| Crystal | Functional | Remark | Result |
|---|---|---|---|
| individual Zr adatom at the Hf(0001) B-step with triangular microfacets | transition-state theory on RPBE with PBEsol's prefactor | the same calculation in r2SCAN+rVV10 missed its lab check on barriers; the program warned about an electronic state; the prefactor is assumed, and may be tenfold off; only a scale, as the barrier is under 3 kT | rate per path of descending the step by exchange (250 °C) 1.5e+11 s⁻¹; rate per path of descending the step by exchange (400 °C) 2.4e+11 s⁻¹ |
| stepped Au(100) surface with a single Mg adatom at a close-packed step | transition-state theory on PBEsol with r2SCAN+rVV10's prefactor | the same calculation in r2SCAN+rVV10 missed its lab check on barriers; the prefactor is assumed, and may be tenfold off | rate per path of descending the step by exchange (25 °C) 1.5e+06 s⁻¹; rate per path of descending the step by exchange (100 °C) 3.1e+07 s⁻¹; rate per path of descending the step by exchange (250 °C) 1e+09 s⁻¹; rate per path of descending the step by exchange (400 °C) 7.1e+09 s⁻¹ |
| stepped Rh(100) surface with a single Hf adatom at a close-packed step | transition-state theory on PBEsol | the same calculation in r2SCAN+rVV10 missed its lab check on barriers; the prefactor is assumed, and may be tenfold off | rate per path of descending the step by exchange (25 °C) 5.1e-06 s⁻¹; rate per path of descending the step by exchange (100 °C) 0.017 s⁻¹; rate per path of descending the step by exchange (250 °C) 180 s⁻¹; rate per path of descending the step by exchange (400 °C) 30000 s⁻¹ |
| stepped Ag(100) surface with a single Mg adatom at a close-packed step | transition-state theory on PBEsol with r2SCAN+rVV10's prefactor | the same calculation in r2SCAN+rVV10 missed its lab check on barriers; the prefactor is assumed, and may be tenfold off | rate per path of descending the step by exchange (25 °C) 260000 s⁻¹; rate per path of descending the step by exchange (100 °C) 7.4e+06 s⁻¹; rate per path of descending the step by exchange (250 °C) 3.4e+08 s⁻¹; rate per path of descending the step by exchange (400 °C) 2.9e+09 s⁻¹ |
| a single Ir adatom at a B step (with a triangular microfacet) of Pt(111) | transition-state theory on PBEsol | the same calculation in r2SCAN+rVV10 missed its lab check on barriers; functionals disagree on its spin; the prefactor is assumed, and may be tenfold off | rate per path of descending the step by exchange (25 °C) 42000 s⁻¹; rate per path of descending the step by exchange (100 °C) 1.5e+06 s⁻¹; rate per path of descending the step by exchange (250 °C) 9.2e+07 s⁻¹; rate per path of descending the step by exchange (400 °C) 8.9e+08 s⁻¹ |
| a single Zr adatom at an A step (with a square microfacet) of Co(0001) | transition-state theory on r2SCAN+rVV10 with RPBE's prefactor | this method missed its lab check on barriers; the prefactor is assumed, and may be tenfold off | rate per path of descending the step by exchange (25 °C) 0.012 s⁻¹; rate per path of descending the step by exchange (100 °C) 8.4 s⁻¹; rate per path of descending the step by exchange (250 °C) 15000 s⁻¹; rate per path of descending the step by exchange (400 °C) 980000 s⁻¹ |
| individual Sn adatom at the Ti(0001) B-step with triangular microfacets | transition-state theory on PBEsol | the same calculation in r2SCAN+rVV10 missed its lab check on barriers; the adatom is metastable, as it's lower once it enters or rearranges the surface; the prefactor is assumed, and may be tenfold off; only a scale, as the barrier is under 3 kT | rate per path of descending the step by exchange (25 °C) 1.1e+11 s⁻¹; rate per path of descending the step by exchange (100 °C) 1.9e+11 s⁻¹; rate per path of descending the step by exchange (250 °C) 3.7e+11 s⁻¹; rate per path of descending the step by exchange (400 °C) 5.3e+11 s⁻¹ |
| a single Mg adatom at an A step (with a square microfacet) of Mg(0001) | transition-state theory on PBEsol with r2SCAN+rVV10's prefactor | the same calculation in r2SCAN+rVV10 missed its lab check on barriers; the prefactor is assumed, and may be tenfold off; only a scale, as the barrier is under 3 kT | rate per path of descending the step by exchange (25 °C) 1.1e+12 s⁻¹; rate per path of descending the step by exchange (100 °C) 1.1e+12 s⁻¹; rate per path of descending the step by exchange (250 °C) 1.1e+12 s⁻¹; rate per path of descending the step by exchange (400 °C) 1.1e+12 s⁻¹ |
| stepped Ta(110) surface with a single Mn adatom at a close-packed step | transition-state theory on PBEsol | the same calculation in r2SCAN+rVV10 missed its lab check on barriers; functionals disagree on its spin; the prefactor is assumed, and may be tenfold off | rate per path of descending the step by exchange (25 °C) 87000 s⁻¹; rate per path of descending the step by exchange (100 °C) 2.7e+06 s⁻¹; rate per path of descending the step by exchange (250 °C) 1.4e+08 s⁻¹; rate per path of descending the step by exchange (400 °C) 1.2e+09 s⁻¹ |
| a single In adatom at a B step (with a triangular microfacet) of Pd(111) | transition-state theory on PBEsol | the same calculation in r2SCAN+rVV10 missed its lab check on barriers; the program warned about an electronic state; the prefactor is assumed, and may be tenfold off | rate per path of descending the step by exchange (25 °C) 1.5e+06 s⁻¹; rate per path of descending the step by exchange (100 °C) 2.3e+07 s⁻¹; rate per path of descending the step by exchange (250 °C) 5.4e+08 s⁻¹; rate per path of descending the step by exchange (400 °C) 3.1e+09 s⁻¹ |
| individual Rh adatom at the Al(111) B-step with triangular microfacets | transition-state theory on r2SCAN+rVV10 | this method missed its lab check on barriers; the adatom is metastable, as it's lower once it enters or rearranges the surface; the prefactor is assumed, and may be tenfold off; only a scale, as the barrier is under 3 kT | rate per path of descending the step by exchange (25 °C) 1.3e+12 s⁻¹; rate per path of descending the step by exchange (100 °C) 1.5e+12 s⁻¹; rate per path of descending the step by exchange (250 °C) 1.8e+12 s⁻¹; rate per path of descending the step by exchange (400 °C) 2e+12 s⁻¹ |